1. CuAuO2 in P63/mmc, (10-10) surface, 5.2 Å film: optPBE-vdW work function 6.11 eV
2. Ga4ZnLiCo6 in I4/mmm: SevenNet-0 (machine-learned potential) ΔE_f -0.17 eV atom⁻¹
3. Hf5S2Se6Te2 in P3m1: r2SCAN D(E) averaged from about 0.4 eV below to about 0.4 eV above E_F 0.173 states/eV per atom
4. InCu3 in I4/mmm: r2SCAN lattice constant a 3.884 angstrom, c 7.327 angstrom, mass per unit volume 9.178 g/cc, mean distance to the closest neighbouring atom 2.670 angstrom, shortest interatomic distance 2.670 angstrom
5. Sn4HfSSe9, Al(Sn) (site 2 of 4) in a sheet, 12.5% Al-doped: HISS (remark: doubtful) work function 6.73 eV
6. MoNbS3Se in Cm: r2SCAN+D3(BJ) (remark: doubtful: it includes the strain energy of another functional's geometry) ΔE_f -1.08 eV atom⁻¹
7. MoWTe4 in P-6m2, I(Te) (next to 3 Mo), site fraction 1/16: PET-MAD-S 1.6 (machine-learned potential) (remark: doubtful: it includes the strain energy of another functional's geometry) ΔE_sub 0.79 eV
8. InZnF6 in R-3, (11-20) face, film thickness 7.9 Å: mTASK work function 10.22 eV
9. Zn2HgMgSe4 in Cm: PBEsol+D3(BJ) (remark: doubtful: it includes the strain energy of another functional's geometry) ΔE_f -0.59 eV atom⁻¹
10. LaPtInGa2 in P4/nmm, neutral Pt-on-La antisite, 30-atom cell: PBEsol D(E) averaged from about 0.4 eV below to about 0.4 eV above E_F 0.452 states/eV per atom
11. Ga3In3NP4As in P1: PBEsol enthalpy of mixing ΔH_mix from the R3 end members In6NP4As and Ga6NP4As -10.13 meV atom⁻¹
12. La5SiTe4 in I4/m, (110) face, film thickness 14.2 Å: r2SCAN work function 2.80 eV
13. Sn5MgTe6 in C2/m, Bi(Sn) (site 2 of 3), site fraction 1/15: HSE06 (remark: doubtful: it includes the strain energy of another functional's geometry) ΔE_sub 0.75 eV
14. CrNb5 in Cmmm, (010) face, film thickness 13.4 Å: PET-OMAD-S (machine-learned potential) surface energy 2.08 J m⁻²
15. Bi3SbTe6 in P21/m, (010) surface, 4.3 Å film: HSE06 E_vac − E_VBM 5.30 eV
16. ZnTlCl3 in C2/m, (001) face, film thickness 19.4 Å: PBEsol EA 2.99 eV